DFT results

Q: What does DFT-HSE06 give for barium orthostannate in Pbam, no. 55 (in the unit cell of Ba2PtO4)?
A: The theoretical minimum direct energy gap is 4.233 eV.